Simulation summary

At the r²SCAN level, Ho-doped polar orthorhombic HfO2 (Pca2₁) with Ho on 6.25% of cation sites and charge-compensating vacancies on 1.56% of O sites (stress-free, one SQS (Hf30Ho2O63), homogeneous switching, polar layers become spacers and spacers become polar) (remark: the same calculation in r2SCAN+rVV10 missed its lab check; another path to the same state is lower; real films switch at far lower fields) shows an intrinsic coercive field from the maximum slope of the switching path, forward of 13.9 MV/cm and a homogeneous-switching coercive field from the path's steepest slope, backward of 11.7 MV/cm. At the r²SCAN+rVV10 level, (Ca, Zr)-codoped w-AlN with Ca on 16.7% and Zr on 16.7% of cation sites ((0001) film, +3% biaxial strain, Al32Ca8Zr8N48 SQS cell, homogeneous polarization switching via the h-BN-like structure) (remark: this method missed its lab check; real films switch at far lower fields) shows an intrinsic coercive field from the maximum slope of the switching path, forward of 17.1 MV/cm and a homogeneous-switching coercive field from the path's steepest slope, backward of 17.0 MV/cm. At the r²SCAN+rVV10 level, Gd-doped polar orthorhombic HfO2 (Pca2₁) with Gd on 6.25% of cation sites and charge-compensating vacancies on 1.56% of O sites ((111) thin film, in-plane biaxial strain -2%, one Hf30Gd2O63 quasirandom supercell, homogeneous ferroelectric switching along the Pbcm path in which O²⁻ penetrates the cation planes) (remark: this method missed its lab check; real films switch at far lower fields) shows an intrinsic coercive field from the maximum slope of the switching path, forward of 16.7 MV/cm and a homogeneous-switching coercive field from the path's steepest slope, backward of 16.3 MV/cm. At the r²SCAN+rVV10 level, P-doped wurtzite AlN (8.33% anion substitution) (no applied stress, Al48P4N44 supercell, polarization reversed uniformly by way of the layered hexagonal phase) (remark: this method missed its lab check; real films switch at far lower fields) shows an intrinsic coercive field from the maximum slope of the switching path, forward of 41.3 MV/cm and a homogeneous-switching coercive field from the path's steepest slope, backward of 41.2 MV/cm. According to PBEsol, wurtzite GaN alloyed with Gd at 33.3% of the cation sites ((0001) film, 0% biaxial strain, Ga32Gd16N48 SQS cell, homogeneous polarization switching via the h-BN-like structure) (remark: the same calculation in r2SCAN+rVV10 missed its lab check; real films switch at far lower fields) has an intrinsic coercive field from the maximum slope of the switching path, forward of 28.4 MV/cm and a homogeneous-switching coercive field from the path's steepest slope, backward of 28.9 MV/cm. According to r²SCAN, ZrO2:Al (Pca2₁, Al on 12.5% of cation sites, 3.12% of O sites vacant for charge balance), dopants filling adjacent (010) cation planes in turn (homogeneous switching, Pca2_1 → Pbcm → Pca2_1 with O crossing the cation planes, stress-free Zr28Al4O62 cell) (remark: the same calculation in r2SCAN+rVV10 missed its lab check; the polar phase is strongly distorted; includes an atom's hop to another site; real films switch at far lower fields) has an intrinsic coercive field from the maximum slope of the switching path, forward of 17.3 MV/cm and a homogeneous-switching coercive field from the path's steepest slope, backward of 18.8 MV/cm. At the PBEsol level, Pr-doped polar orthorhombic ZrO2 (Pca2₁) with Pr on 6.25% of cation sites and charge-compensating vacancies on 1.56% of O sites (zero external stress, single Zr30Pr2O63 SQS cell, concerted ferroelectric switching by O migration across the cation layers via Pbcm) (remark: the same calculation in r2SCAN+rVV10 missed its lab check; real films switch at far lower fields) shows an intrinsic coercive field from the maximum slope of the switching path, forward of 15.1 MV/cm and a homogeneous-switching coercive field from the path's steepest slope, backward of 14.4 MV/cm. At the r²SCAN level, Sr-doped polar orthorhombic Hf0.5Zr0.5O2 (Pca2₁) with Sr on 6.25% of cation sites and charge-compensating vacancies on 3.12% of O sites ((111) thin film, in-plane biaxial strain +2%, one Hf15Zr15Sr2O62 quasirandom supercell, homogeneous ferroelectric switching along the Pbcm path in which O²⁻ penetrates the cation planes) (remark: the same calculation in r2SCAN+rVV10 missed its lab check; real films switch at far lower fields) shows an intrinsic coercive field from the maximum slope of the switching path, forward of 16.7 MV/cm and a homogeneous-switching coercive field from the path's steepest slope, backward of 17.7 MV/cm.